revPBE0 gives a neutral V_Ga center (5-fold site) in Mg3Ga2O6 in #160 (33-atom cell) a calculated widest gap near the Fermi level of 2.102 eV, a calculated gap between filled and empty levels of 1.071 eV, a net spin moment of the cell of 3 μB and a largest spin moment on one atom of 0.678 μB.
N12 gives a K2TiF5(100) slab in #71 (9.9 Å film) (remark: doubtful: it includes the strain energy of another functional's geometry) a surface energy of 0.40 J/m².
PBEsol gives Cr substituting for Pt in Sr3CuPtO6 in C2/c (1 in 4) (remark: not the ground state; doubtful: the moment doesn't fit the electron count, so bands are partly filled on this k-mesh) a net spin moment of the cell of 5.679 μB and a largest spin moment on one atom of 1.581 μB.
r2SCAN+D3(BJ) predicts that a Cl_S center (site 1 of 3) in HfSnS3Se in #2 (1 in 12) has a lattice constant a of 3.685 Å, a lattice constant b of 6.397 Å, a lattice constant c of 12.60 Å, a mean distance from the doped site to its 3 nearest neighbours of 2.747 Å and a change in volume per atom of 1.010 %.
HSE06 predicts that an ordered Hf0.2Zr0.8Zn(110) slab in #123 (7.0 Å film) has a calculated band gap of 0.00 eV.
r2SCAN+rVV10 gives a neutral V_Li center in elpasolite-type K2LiFeF6 in #225 (40-atom cell, from the pure elements) a defect formation energy of 5.90 eV.
r²SCAN predicts that a Ga_Al center in Sr3HfAl2O9 in #164 (25% Ga) has a density of states within about 0.4 eV of the Fermi level of 0.601 states/eV per atom.
r2SCAN+rVV10 predicts that an In_Ga center in L21 NbCo2Ga (1 in 8) has a density of states within about 0.4 eV of the Fermi level of 0.258 states/eV per atom, a spin polarisation near the Fermi level of 73.92 %, a net spin moment of the cell of 16 μB and a largest spin moment on one atom of 1.169 μB.
PET-OMat-S (machine-learned potential) gives the (10-10) surface of CoCuSn2 in P-3m1 (10.3 Å film) a surface energy of 0.93 J/m².
r²SCAN gives a neutral Hf interstitial in HfWTi2O8 in C2 (36-atom cell) a largest shift of a host atom of 0.580 Å.
r2SCAN+D3(BJ) predicts that a two-dimensional structure of Pd2S3 in #59 (1 layer) has an ionization potential of 5.15 eV.
r²SCAN gives the (010) surface of GaNbO4 in P2/c (16.7 Å film) a calculated band gap of 3.35 eV.
r²SCAN gives NbMo5W in #6 a mean distance from Mo to its 8 nearest neighbours of 2.748 Å and a mean distance from W to its 8 nearest neighbours of 2.749 Å.
r²SCAN gives an In2GaAsSb2(100) slab in #119 (6.6 Å film) an ionization potential of 4.77 eV.
PBEsol predicts that Pd substituting for Cu in SrCuAs in P63/mmc (1 in 8) has a density of states within about 0.4 eV of the Fermi level of 0.145 states/eV per atom.
PBEsol predicts that a Pb_Al center in ordered Mg3Ga0.5Al0.5 in #123 (1 in 4) has a density of states within about 0.4 eV of the Fermi level of 0.401 states/eV per atom.
PBEsol predicts that ScZnIn in #189 has a volume of 19.2 Å³ per atom.
MACE-MPA-0 (machine-learned potential) predicts that La4Fe2AlGaC2 in #139 has an energy of formation of -0.28 eV per atom.
r2SCAN+D3(BJ)+SOC gives a Ti7Rh(100) slab in #71 (7.7 Å film) (remark: doubtful: it includes the strain energy of another functional's geometry) a surface energy of 2.51 J/m².
HSE06 predicts that a neutral P vacancy (next to 2 Al and 2 In) in In2AlP3 in C2221 (24-atom cell) has a calculated widest gap near the Fermi level of 0.891 eV and a calculated gap between filled and empty levels of 0.000 eV.
HSE06 gives a neutral Ir_La center in LaIrGe2Si in #107 (25-atom cell, from the pure elements) (remark: doubtful: it includes the strain energy of another functional's geometry) a defect formation energy of 5.28 eV.
BEEF-vdW gives a Zr2ZnIn(100) slab in #139 (4.3 Å film) (remark: doubtful: it includes the strain energy of another functional's geometry) a surface energy of 1.42 J/m².
PBEsol gives NiAuAgIn2 in #156 a volume of 18.6 Å³ per atom.
rVV10 gives a two-dimensional structure of ZrP2O6F2 in #164 (1 layer) an electron affinity of 3.88 eV.
LDA predicts that a neutral V_Al center in GaAl6BN8 in #216 (32-atom cell) (remark: doubtful) has a net spin moment of the cell of 0.334 μB and a largest spin moment on one atom of 0.175 μB.
r²SCAN predicts that a neutral V_Br center in a sheet of YHBrI (36-atom cell) (remark: doubtful: differences from other cells or methods may come from unequal k-meshes, smearings or other settings) has a largest spin moment on one atom of 0.061 μB.
r²SCAN gives Al substituting for Ge (site 2 of 2) in V12SnGe3 in Pmmm (1 in 6) a lattice constant a of 4.764 Å, a lattice constant b of 4.820 Å, a lattice constant c of 9.595 Å, a mean distance from the doped site to its 12 nearest neighbours of 2.690 Å and a change in volume per atom of 0.406 %.
SCAN predicts that Ca4MgTe4S in Immm (remark: doubtful: it includes the strain energy of another functional's geometry) has an energy of mixing from Ca4MgS5 and Ca4MgTe5 in the Immm structure of 34.54 meV/atom.
vdW-DF-cx gives Na6CdGe2 in #12 (remark: doubtful: it includes the strain energy of another functional's geometry) an energy of formation of -0.11 eV per atom.
r²SCAN predicts that a Ta5Fe(110) slab in #123 (4.5 Å film) has a spin polarisation near the Fermi level of -23.16 % and a largest spin moment on one atom of 1.722 μB.
HSEsol gives an Au5Cu(10-10) slab in #189 (8.5 Å film) (remark: doubtful: it includes the strain energy of another functional's geometry) a surface energy of 1.26 J/m².
r²SCAN gives a neutral V_Ge center (site 3 of 15) in Ge15C in #1 (32-atom cell, Ge-rich) a defect formation energy of 2.41 eV.